## Ca4Sn3O10 (P21/c)
r²SCAN+rVV10 results
remark: this method missed its lab check; the Ruddlesden-Popper cell can't hold tilts that may lower it
computed E_g: 3.41 eV

## initially clean Si(100)-p(2×2) with buckled dimers after adsorption of 13.5 Cl atoms per nm², reaction 1/2 Cl2(g) → Cl(surface), 1.18 nm² slab cell
HSE06//r²SCAN+rVV10 results
remark: r2SCAN+rVV10 missed its lab check on metals; a rebuilt layer, which a real surface needn't reach
mean energy change of the reaction on going from zero to this coverage: -2.00 eV
ΔE_r averaged over the coverage interval starting at 10.2 nm⁻² and ending at this coverage: -1.52 eV